{"compound": "β-Si3N4(0001) with Cl and NH coverages of 6.0 and 6.0 nm⁻²", "system": "etch step (*N)2(*NH)SiCl + HF(g) → (*N)2SiClF + *NH2 (HF breaking the Si-N back bond (to *NH)), cell area 1.50 nm²", "method": "HSE06-D3(BJ)//r2SCAN+rVV10 with a CCSD(T) cluster correction", "remark": "not checked against measurements", "adsorption energy before reaction (negative if bound) [eV]": -0.12}
{"compound": "SiO2(101) (α-cristobalite, 4.9 single silanols/nm²)", "system": "reaction O-BEt2* + NH3 → O-BEt(NH2)* + C2H6 (co-reactant's ligand exchange; following O-H* + BEt3 → O-BEt2* + C2H6; the grafted B is bonded to one O of the surface), cell area 1.63 nm²", "method": "HSE06-D3(BJ)//r2SCAN+rVV10 with a CCSD(T) cluster correction", "remark": "not checked against measurements", "adsorption energy before reaction (negative if bound) [eV]": -0.89, "reaction energy (from the separated reactants to the separated products) [eV]": -1.16, "reaction energy (from the separated reactants to the adsorbed products, before desorption) [eV]": -1.14, "desorption energy of the gaseous product [eV]": -0.03}
{"compound": "Si(100)-(2×1), with one H on each dimer atom", "system": "etch step (*Si)2(*SiH)Si• + SF4(g) → (*Si)2(*SiH)SiF + SF3(g) (the dangling bond taking F from SF4), 1.18 nm² cell", "method": "RPBE//r2SCAN+rVV10", "remark": "not checked against measurements", "adsorption energy before reaction (negative if bound) [eV]": 0.01, "reaction energy (from the separated reactants to the adsorbed products, before desorption) [eV]": -1.08}
{"compound": "bare TiN(100)", "system": "reaction Ta(NMe2)5 → Ta(NMe2)4* + NMe2* (dissociative adsorption), 1.16 nm² cell", "method": "RPBE//r2SCAN+rVV10", "remark": "not checked against measurements", "adsorption energy before reaction (negative if bound) [eV]": 2.33, "reaction energy (from the separated reactants to the product, at the best site found) [eV]": 1.38}
{"compound": "(100)-(2×1) Si0.5Ge0.5 with one H on each dimer atom", "system": "etch step H2O2(g) → H2O (near the surface, with no covalent bond to it) + O (on the site's own Ge and its neighbour Si), with the surface's Ge-Si (the named bond) parted (the first reaction of H2O2 near the Ge-Si dimer bond of (*Si)2(*SiH)GeH), near the site: one Si atom starts bonded to H at 1.49, Ge at 2.38, Ge at 2.39, Ge at 2.44 Å, 1.22 nm² cell", "method": "r2SCAN+rVV10", "remark": "not checked against measurements; one random arrangement of the alloy", "adsorption energy before reaction (negative if bound) [eV]": -0.26, "reaction energy (from the separated reactants to the product) [eV]": -4.75}
{"compound": "otherwise adsorbate-free GaN(10-10) slab with an applied in-plane strain of −1.5%", "system": "reaction NH3(g) + CH3* → NH2* + CH4(g) (exchange with a surface group; the molecule's H atom bonds to the surface group's C atom, and the rest of the molecule stays on the surface) at a surface Ga atom, neighbouring N capped by H, 1.28 nm² simulation cell", "method": "HSE06-D3(BJ)//r2SCAN+rVV10", "remark": "not checked against measurements", "adsorption energy before reaction (negative if bound) [eV]": -1.72, "reaction energy (from the separated reactants to the separated products) [eV]": -0.40, "reaction energy (from the separated reactants to the adsorbed products, before desorption) [eV]": -0.72, "desorption energy of the gaseous product [eV]": 0.32}
{"compound": "Ge(111):H with one H per top Ge", "system": "etch step (*Ge)3Ge(CH3) + HCl(g) → (*Ge)2GeCl(CH3) + *GeH (HCl breaking the Ge-Ge back bond), 1.25 nm² supercell", "method": "ωB97M-V//r2SCAN+rVV10", "remark": "not checked against measurements", "adsorption energy before reaction (negative if bound) [eV]": -0.14, "reaction energy (from the separated reactants to the product) [eV]": 0.42}